First-principles data

the reaction CH3CH(CH2)OH* → CH3C(CH2)OH* + H* on Co(0001) by harmonic transition-state theory on optB88-vdW//rev-vdW-DF2 (remark: the same calculation in rev-vdW-DF2 missed its lab check on barriers) => lg(k$_{fwd}$/s⁻¹) at 200 °C 10.6, lg(k$_{fwd}$/s⁻¹) at 300 °C 10.9, lg(k$_{fwd}$/s⁻¹) at 400 °C 11.2, log10(k$_{rev}$/s⁻¹) at 300 °C, per site at unit coverages 7.2
solid Rh(C6H8)(C5H4Me) (C6H8 has SMILES C1=CCCC=C1), molecular crystal, space group P21/c, 4 formula units per primitive cell, hypothetical packing copied from the Ir analogue by r2SCAN-D4//rev-vdW-DF2 (remark: the same calculation in rev-vdW-DF2 missed its lab check on differences between like compounds) => sublimation energy excluding zero-point and thermal contributions 94.2 kJ mol⁻¹, latent heat of sublimation at 298 K, estimated by subtracting 2RT from the static energy 89.3 kJ mol⁻¹, van der Waals (D4) contribution to the static-lattice sublimation energy 60.9 kJ mol⁻¹
bond scission of adsorbed CH$_{3}$NCCH that gives CH$_{3}$N* and CHC* on the Al-terminated (100) surface of RuAl by rev-vdW-DF2 => C–N distance in the transition state, breaking bond 2.17 Å, magnitude of the imaginary frequency at the transition state in the rigid-slab approximation 130 cm^-1, net Bader charge of the adsorbate at the transition state -2.76 e, ΔE$_{ZPE}$‡ for the forward reaction -0.10 eV
diamond cubic Si [Fd-3m], interstitial Ti, charge +1, spin 3/2, about Td symmetry, nucleus: Ti with 10 Si at 2.47 to 2.77 Å, part of the defect and with the most spin by r2SCAN on HSE06 geometries (remark: transition-metal guests' couplings missed their lab check; the orbital term is left out, and may be large; in a test radical the isotropic part was over 25% off the all-electron value) => ⁴⁷Ti anisotropic hyperfine coupling b (A∥ = a + 2b) 0.00 MHz
bare m-HfO$_{2}$($\bar{1}$11) surface, C atom (in C6H16NSi; bonded to H, N and 2 C; one of 2 alike) of reacted SiH3(NiPr2) (split into C6H16NSi (on O) and H (on Hf)), coverage 0.76 per nm² by r2SCAN on r2SCAN+rVV10 geometries (remark: other products may be lower) => Bader atomic charge q(C) in the electronic ground state 0.43 e, Bader charge on C in the core-hole state, including the charge of the hole -0.71 e, number of electrons gained by the adsorbate on core-hole formation from Bader analysis, which overestimates the charge transfer 0.11
perovskite CaTiO3 with 3 Y for Ca and 3 Al for Ti in 8 formula units, one quasi-random cell, stress-free, space group P1, pseudocubic axes a ≤ b ≤ c by PBEsol on r2SCAN+rVV10 geometries (remark: not checked against measurements) => average Born effective charge of Ti along the a axis 6.31 e, bb component of the Born effective charge tensor averaged over Ti sites 6.40 e, mean Z*$_{cc}$(Ti) 5.69 e, average Born effective charge of Al along the a axis 3.25 e, bb component of the Born effective charge tensor averaged over Al sites 3.16 e, mean Z*$_{cc}$(Al) 3.92 e
alpha-GaN, titanium-on-gallium substitution (Ti$_{Ga}$), charge 0, spin 1/2, about Cs symmetry, nucleus: N with 3 Ga at 1.93 to 1.96 Å and 1 Ti at 1.99 Å, 1.99 Å from the atom with the most spin by PBEsol on HSE06 geometries => ¹⁴N isotropic hyperfine coupling constant -0.02 MHz, ¹⁴N dipolar HFCC A$_{dip}$ (A∥ = A$_{iso}$ + 2A_dip) 0.19 MHz, e²Qq/h (¹⁴N) -1.55 MHz, spin-up minus spin-down electron count in the atom's Voronoi cell 0.003 electrons
Si(110) surface with all other surface sites capped by H, reaction SiH2CH3* → SiH* + CH4(g) (elimination from an adsorbed fragment; the group's CH3 leaves with one of its own H atoms) at two bonded surface atoms (Ge-SiH2CH3 and Ge-H), 1.25 nm² cell by HSE06-D3(BJ)//r2SCAN+rVV10 (remark: not checked against measurements) => ΔE$_{rxn}$ (separated products) 1.86 eV, E$_{rxn}$, adsorbed final state, no desorption 1.69 eV, energy required to desorb the gaseous product 0.17 eV
a single Zn adatom on Ni(111) by transition-state theory on RPBE (remark: the same calculation in r2SCAN+rVV10 missed its lab check on barriers; only a scale, as the barrier is under 3 kT) => hop frequency per pathway in the easiest direction at 25 °C 1.7e+11 s⁻¹, hop frequency per pathway in the easiest direction at 100 °C 2.6e+11 s⁻¹, hop frequency per pathway in the easiest direction at 250 °C 4.3e+11 s⁻¹, hop frequency per pathway in the easiest direction at 400 °C 5.6e+11 s⁻¹
3C-SiC [F$\bar{4}$3m], titanium-on-carbon substitution (Ti$_{C}$), charge +2, Ti relaxed off the site, like an interstitial beside a vacancy, no free-carrier scattering by HSE06 (partly with r2SCAN force constants) + T-matrix and Boltzmann transport (remark: the same calculation in r2SCAN missed its lab check on dopants that give free carriers; the defect's scattering is probably a little low; may not be converged in the phonon mesh; from a small supercell, whose images affect the defect strongly) => κ$_{L}$ at room temperature with 1 × 10¹⁷ defects/cm³ 538 W/m-K, k$_{L}$ (300 K, defect conc. 1e18 cm⁻³) 514 W/m-K, κ$_{ph}$ (T = 300 K, n$_{def}$ = 1 × 10¹⁹ cm⁻³) 388 W/m-K, κ$_{latt}$(300 K) at a defect concentration of 1×10²⁰ cm⁻³ 195 W/m-K
amorphous indium gallium zinc oxide with an atomic ratio of In:Ga:Zn = 5:1:6, Zn atom (bonded to 4 O at 1.92 to 2.01 Å), defect-free, quenched sample 1 by HSE06 on r2SCAN geometries (remark: such values missed their lab check; a learned potential made the glass) => ⁶⁷Zn quadrupolar coupling constant C_Q 17.0 MHz
zinc-blende GaP, gallium self-interstitial (Ga$_{i}$), charge +2, spin 1/2, about Td symmetry, nucleus: P with 4 Ga at 2.34 to 2.37 Å, 5.96 Å from the atom with the most spin, mean of 12 alike by HSE06 => spin-up minus spin-down electron count in the atom's Voronoi cell 0.009 electrons, PAW-sphere p spin population of the atom 0.004 electrons
amorphous In-Zn oxide (In:Zn = 1:1), In atom (bonded to 6 O; to 5 O without the defect; 3.55 Å from the defect) at an O vacancy holding one H (charge +1; as H on metal; the missing O was bonded to 4 In; nearest metals In at 2.1 Å, In at 2.1 Å, In at 2.4 Å, In at 2.5 Å and In at 3.6 Å) by r2SCAN (remark: not checked against measurements; a learned potential made the glass; without the cell's charged background, about 0.2 eV higher per unit of positive charge; with the core hole its sign may differ) => In 1s binding energy shift in the initial-state approximation, relative to the In mean in the pristine film 0.24 eV, In 1s binding energy shift in the initial-state approximation, relative to the same atom without the defect -0.01 eV
Cu2HfIn [Fm-3m] by PBEsol + Boltzmann transport (remark: the same calculation in r2SCAN missed its lab check) => carrier mean free path of the electrons at 295 K, as the ρλ product over the electron-phonon resistivity 9.67 nm, current-weighted mean electron scattering length λ$_{mfp}$ at 295 K 9.85 nm
the reaction acac* + N2H4* → Hacac* + NH2NH* on Ru(10-15), Hacac: acetylacetone (enol), acac: acetylacetonate by RPBE//rev-vdW-DF2 (remark: not checked against measurements) => reaction energy for separately adsorbed reactants and products 0.25 eV
Au_4 cluster on the clean ZrN(100) surface, lowest heaped or upright form by r2SCAN+rVV10 (remark: the program warned about an electronic state) => shortest Au-Au bond length in the cluster 2.70 Å, distance to the nearest surface Zr atom 2.73 Å, q$_{B}$(cluster) -2.21 e, m$_{s}$ of the cluster (Hirshfeld, net) 0.0 μB, cluster–support adhesion energy, E$_{adh}$ (gas-phase cluster fixed in the adsorbed geometry as reference, positive for binding) 7.84 eV